First-principles data

r2SCAN molecular dynamics run on α-cristobalite SiO2(101) with 4.9 single silanols per nm², after adding 2.5 HCl per nm², one impact of a neutral 50 eV Ar atom, incident along the normal, aimed at a point 0.1 Å from the highest Si atom, on a line that passes 1.16 Å from H 0.5 Å above the top and 0.81 Å from O 0.1 Å below the top, slab at 0 K, depths below the host's highest atom, negative above it (remark: one trajectory, not a mean) finished: distance from the projectile to its nearest atom (at 0.8 fs) = 3.59 Å, distance from the projectile to its nearest atom (at 5 fs) = 2.98 Å, distance from the projectile to its nearest atom (at 9.2 fs) = 2.40 Å, distance from the projectile to its nearest atom (at 13.4 fs) = 1.89 Å, distance from the projectile to its nearest atom (at 17.6 fs) = 1.66 Å, distance from the projectile to its nearest atom (at 20.3 fs) = 1.54 Å
r2SCAN molecular dynamics run on Si(100)-(2×1), with one Cl on each dimer atom, after 6.8 exchanges per nm² of Cl for F, one impact of a neutral 25 eV Ar atom, incident along the normal, on a line that passes 1.31 Å from Si 2.5 Å below the top and 0.63 Å from Si 3.8 Å below the top, slab at 0 K, depths below the host's highest atom, negative above it (remark: one trajectory, not a mean) finished: distance from the projectile to its nearest atom (at 37.3 fs) = 2.68 Å, distance from the projectile to its nearest atom (at 43.5 fs) = 2.29 Å, distance from the projectile to its nearest atom (at 54.5 fs) = 1.79 Å, distance from the projectile to its nearest atom (at 72.4 fs) = 1.82 Å, distance from the projectile to its nearest atom (at 223.1 fs) = 2.40 Å, distance from the projectile to its nearest atom (at 373.1 fs) = 2.62 Å
r2SCAN molecular dynamics run on rearranged form of amorphous Si3N4 with F and NH, one impact of a neutral 50 eV Ar atom, incident at 30° from the normal, on a line that passes 1.59 Å from H 1.0 Å below the top and 1.66 Å from N 1.8 Å below the top, slab at 0 K, depths below the host's highest atom, negative above it (remark: one trajectory, not a mean; a learned potential made the glass) finished: distance from the projectile to its nearest atom (at 27.5 fs) = 1.54 Å, distance from the projectile to its nearest atom (at 28.8 fs) = 1.51 Å, distance from the projectile to its nearest atom (at 101.9 fs) = 2.46 Å, distance from the projectile to its nearest atom (at 247.8 fs) = 2.45 Å, distance from the projectile to its nearest atom (at 369.3 fs) = 2.39 Å, distance from the projectile to its nearest atom (at 531.3 fs) = 2.33 Å
r2SCAN molecular dynamics run on (-111)-oriented hydroxylated monoclinic HfO2 with 2.3 terminal OH per nm² and 2.3 bridging OH per nm², one impact of a neutral 50 eV Ar atom, incident along the normal, aimed at a point 0.1 Å from the highest Hf atom, on a line that passes 1.78 Å from O 0.7 Å below the top and 0.10 Å from Hf 1.7 Å below the top, slab at 0 K, depths below the host's highest atom, negative above it (remark: the pseudopotentials make the closest collision's repulsion too high; one trajectory, not a mean) finished: distance from the projectile to its nearest atom (at 0.8 fs) = 3.61 Å, distance from the projectile to its nearest atom (at 5 fs) = 3.11 Å, distance from the projectile to its nearest atom (at 9.2 fs) = 2.66 Å, distance from the projectile to its nearest atom (at 13.4 fs) = 2.28 Å, distance from the projectile to its nearest atom (at 17.6 fs) = 1.82 Å, distance from the projectile to its nearest atom (at 23.1 fs) = 1.38 Å
r2SCAN molecular dynamics run on GaN(0001), with three Cl for every four top Ga atoms, one impact of a neutral 25 eV Ar atom, incident along the normal, on a line that passes 1.42 Å from Cl 1.8 Å above the top and 0.16 Å from Ga 0.1 Å below the top, slab at 0 K, depths below the host's highest atom, negative above it (remark: one trajectory, not a mean) finished: distance from the projectile to its nearest atom (at 42.8 fs) = 1.84 Å, distance from the projectile to its nearest atom (at 49.3 fs) = 1.80 Å, distance from the projectile to its nearest atom (at 81.9 fs) = 2.43 Å, distance from the projectile to its nearest atom (at 118.4 fs) = 3.03 Å, distance from the projectile to its nearest atom (at 152.1 fs) = 3.13 Å, distance from the projectile to its nearest atom (at 185.8 fs) = 3.71 Å
r2SCAN molecular dynamics run on isolated graphene monolayer, one impact of a neutral 50 eV Ar atom, normal incidence, impact parameters 1.10 and 1.11 Å to two top-layer C atoms, slab at 0 K, depth measured from the topmost host atom, positive inward (remark: one trajectory, not a mean) finished: distance from the projectile to its nearest atom (at 30.8 fs) = 1.93 Å, distance from the projectile to its nearest atom (at 50.4 fs) = 2.35 Å, distance from the projectile to its nearest atom (at 131.9 fs) = 2.82 Å, distance from the projectile to its nearest atom (at 224 fs) = 3.64 Å, distance from the projectile to its nearest atom (at 310.5 fs) = 2.98 Å, distance from the projectile to its nearest atom (at 355.4 fs) = 3.71 Å